## α-cristobalite SiO2(101) with 2.4 OSiMe3 and 2.4 OH per nm², surface C atom (bonded to 3 H and Si; level with the surface's top heavy atom; one of 4 alike)
r2SCAN on r2SCAN+rVV10 geometries results
remark: one of several forms of this termination
ground-state Bader charge of C: -0.75 e
QTAIM charge of C in the presence of the core hole, including the hole's charge: -1.42 e
CLS_max − CLS_min for C 1s over like atoms (initial state): 0.10 eV